Simulation summary

We ran r²SCAN on the (0001) face of In₇B₆Se₆ [R3̄] and found that its surface energy per unit area is 0.14 J/m2. We ran r²SCAN on the (022̄1) face of PtCo₅ [R3̄m] and found that its surface energy per unit area is 2.16 J/m2. When the (101) face of GaZn₂Ag₂YTe₂O₁₂ [I4₁/acd] is calculated with r²SCAN, the surface energy per unit area is 1.12 J/m2. When the (0001) face of ScIrB₂O₆ [R3̄] is calculated with r²SCAN, the surface energy per unit area is 1.74 J/m2. We ran r²SCAN on the (112̄3) face of Nb₇Zr [R3̄m] and found that its surface energy per unit area is 2.15 J/m2. We ran r2SCAN+rVV10 on the (101̄3) face of SnNaP [P6₃mc] (remark: may be polar) and found that its surface energy per unit area is 0.75 J/m2. When the (011̄2) face of In₃MgSb₃Te [R3m] is calculated with r2SCAN+rVV10 (remark: may be polar), the surface energy per unit area is 0.56 J/m2. We ran r²SCAN on the (01-15) surface of Ca2Mg2Cu6Zn9 [R-3m] and found that its surface energy per unit area is 1.09 J/m2. When the (110) face of Gd₂Te₂O₇ [Fd3̄m] is calculated with r²SCAN (remark: perhaps lowered by a distortion), the surface energy per unit area is 0.12 J/m2. When the (201) surface of NiPtAl2Si2 [P-4m2] (no spin) is calculated with r²SCAN, the surface energy per unit area is 1.64 J/m2. We ran PBEsol on the (110) face of Zn₄Ti₃Sc [Im3̄m] and found that its surface energy per unit area is 1.84 J/m2. We ran r²SCAN on the (021) face of AlCu₃ [Pmmn] and found that its surface energy per unit area is 1.48 J/m2. We ran r²SCAN on the (100) face of SnAgSc [F4̄3m] and found that its surface energy per unit area is 1.17 J/m2. When the (001) face of Ga₂TlKTe₃ [C2/m] is calculated with r2SCAN+rVV10, the surface energy per unit area is 0.31 J/m2. When the (112) face of Au₄HfLu [P4/mmm] is calculated with r²SCAN, the surface energy per unit area is 1.55 J/m2. We ran r2SCAN+rVV10 on the (011̄1) face of Sn₃SbAs₂ [P3̄m1] and found that its surface energy per unit area is 0.60 J/m2. We ran r²SCAN on the (213̄1) face of AlAg₄Ba [P6̄m2] and found that its surface energy per unit area is 0.77 J/m2. We ran r²SCAN on the (110) face of BeTc₅Si₂ [I4/mcm] and found that its surface energy per unit area is 2.55 J/m2. We ran r2SCAN+U on the (10-1) surface of Na4CrSbO6 [C2] and found that its surface energy per unit area is 0.87 J/m2. When the (10-10) surface of PtPb [P63/mmc] is calculated with r²SCAN, the surface energy per unit area is 0.73 J/m2. We ran r²SCAN on the (111) face of TaAu₂CuTe₄ [P4̄2m] and found that its surface energy per unit area is 0.41 J/m2. We ran PBEsol on the (331) face of RhScLiSb [F4̄3m] (remark: may be polar) and found that its surface energy per unit area is 1.34 J/m2. When the (110) face of LiAsSe₂ [Cc] is calculated with r2SCAN+rVV10, the surface energy per unit area is 0.31 J/m2. When the (130) surface of SrIrO3 [Cmcm] is calculated with r²SCAN, the surface energy per unit area is 1.14 J/m2. We ran r²SCAN on the (210) face of o-hafnium oxide [Pca2₁] and found that its surface energy per unit area is 1.57 J/m2. We ran r2SCAN+rVV10 on the (112̄8) face of MoWSe₂S₂ [P6̄m2] and found that its surface energy per unit area is 1.47 J/m2. When the (010) face of Y₃LaBaSi₃O₁₃ [P2₁] is calculated with r²SCAN (remark: may be polar), the surface energy per unit area is 0.94 J/m2. When the (100) face of tricobalt phosphide (Co₃P) [Pnma] is calculated with r²SCAN, the surface energy per unit area is 1.53 J/m2. When the (012) face of CdAuCs₆ [Amm2] is calculated with r2SCAN+rVV10, the surface energy per unit area is 0.13 J/m2. We ran r²SCAN on the (210) surface of Ba2InTaO6 [Fm-3m] and found that its surface energy per unit area is 1.38 J/m2. When the (101̄) face of Zr₃HfMg₂N₆ [C2/m] is calculated with r²SCAN, the surface energy per unit area is 1.41 J/m2. When the (100) surface of SiP [P42/m] is calculated with r²SCAN, the surface energy per unit area is 0.54 J/m2.